Calculated properties

Within HSE06+BSE, AuAgBr<sub>4</sub> in C2/m is found to have a median of the energy distribution of optical transitions of 1.634 eV.
CuAlSe<sub>2</sub> (copper aluminum diselenide) in P6<sub>3</sub>/mmc was studied in r²SCAN, where its median of the energy distribution of optical transitions equals 5.557 eV.
MoMgBa<sub>2</sub>O<sub>6</sub> in Fm-3m was studied in GGA-PBEsol (remark: doubtful), where its median of the energy distribution of optical transitions equals 7.665 eV.
H<sub>8</sub>TiN<sub>2</sub>F<sub>6</sub> in P-3m1 (at 1 GPa) was studied in rev-vdW-DF2, where its median of the energy distribution of optical transitions equals 10.43 eV.
Within r2SCAN+rVV10, Ag<sub>2</sub>MgGeSe<sub>4</sub> in P1 is found to have a median of the energy distribution of optical transitions of 4.432 eV.
Within r²SCAN, SnRaLiNaSe<sub>4</sub> in I-4 (under biaxial strain of -2.4% in the (001) plane, other dimensions fixed) is found to have a median of the energy distribution of optical transitions of 5.858 eV, a total energy per atom referenced to zero strain of 9.797 meV/atom and a half-trace of the in-plane stress tensor (compression negative) of -2.355 GPa.
Within r²SCAN, γ-silicon nitride (biaxially strained by -1.5% in the (111) plane) is found to have a median of the energy distribution of optical transitions of 11.39 eV, a total energy per atom referenced to zero strain of 10.85 meV/atom and a half-trace of the in-plane stress tensor (compression negative) of -13.87 GPa.
RbTaF<sub>6</sub> (rubidium hexafluorotantalate) in R-3m was studied in HSE06+BSE, where its median of the energy distribution of optical transitions equals 12.91 eV.
chalcopyrite magnesium silicon arsenide (biaxially strained by -4.5% in the (100) plane) was studied in r²SCAN, where its median of the energy distribution of optical transitions equals 4.633 eV, its total energy per atom referenced to zero strain equals 32.08 meV/atom and its half-trace of the in-plane stress tensor (compression negative) equals -5.104 GPa.
PoBiBr in P3m1 (uniaxial [11-20] strain of +1%) was studied in rev-vdW-DF2, where its median of the energy distribution of optical transitions equals 2.796 eV.
BSe (boron monoselenide) in P-3m1 was studied in SCAN+rVV10, where its median of the energy distribution of optical transitions equals 6.479 eV.
PbHg<sub>3</sub>S<sub>2</sub>Se<sub>2</sub> in Cmm2 was studied in TM, where its median of the energy distribution of optical transitions equals 3.368 eV.
Within GGA-PBEsol, Na2HgSiSSe3 in Cm is found to have a median of the energy distribution of optical transitions of 4.708 eV.
LuAlO<sub>3</sub> (LuAP) in R3m (with the lattice vectors of BiAlO<sub>3</sub>) was studied in Hartree-Fock, where its median of the energy distribution of optical transitions equals 19.80 eV.
Within r²SCAN, NbCuO<sub>3</sub> in P2<sub>1</sub>/c (biaxially strained by -0.8% in the (100) plane) is found to have a median of the energy distribution of optical transitions of 3.442 eV, a total energy per atom referenced to zero strain of 0.840 meV/atom and a half-trace of the in-plane stress tensor (compression negative) of -1.307 GPa.
H2Ca2O3 in P-3m1 (+1.6% uniaxial strain along [11-20], other dimensions held) was studied in r2SCAN+rVV10, where its median of the energy distribution of optical transitions equals 10.34 eV, its total energy per atom referenced to zero strain equals 0.949 meV/atom and its σ (uniaxial, tension positive) equals 2.076 GPa.
PbGe<sub>3</sub>Te<sub>4</sub> in Pm was studied in r²SCAN (remark: doubtful: the cells may differ in a second way, such as a distortion that only some of them made, so their differences needn't come from the stated change), where its median of the energy distribution of optical transitions equals 2.279 eV.
Within mBJ, InB<sub>3</sub>N<sub>2</sub>P<sub>2</sub> in Pmm2 (under biaxial strain of +3% in the (010) plane, other dimensions fixed) is found to have a median of the energy distribution of optical transitions of 2.694 eV.
Within GGA-PBEsol, AlKSe<sub>2</sub> in I4/mcm (biaxially strained by +1.2% in the (001) plane) is found to have a median of the energy distribution of optical transitions of 5.804 eV, a total energy per atom referenced to zero strain of 1.173 meV/atom and a half-trace of the in-plane stress tensor (compression negative) of 0.642 GPa.
GaSeCl in Pmmn was studied in MS1, where its median of the energy distribution of optical transitions equals 5.395 eV.
NaSO<sub>4</sub> in P-1 was studied in GGA-PBEsol, where its median of the energy distribution of optical transitions equals 11.08 eV.
Within r²SCAN, In<sub>7</sub>N<sub>2</sub>P<sub>5</sub> in I-4m2 (remark: doubtful) is found to have a median of the energy distribution of optical transitions of 4.366 eV.
Within r²SCAN, AlGaIn2N4 in Amm2 (uniaxial [100] strain of +1%) is found to have a median of the energy distribution of optical transitions of 6.626 eV, a total energy per atom referenced to zero strain of 0.828 meV/atom and a σ (uniaxial, tension positive) of 2.152 GPa.
Within GGA-PBEsol, GeSiO<sub>3</sub> in Pm-3m (with the lattice vectors of GeTiO<sub>3</sub>) is found to have a median of the energy distribution of optical transitions of 5.159 eV.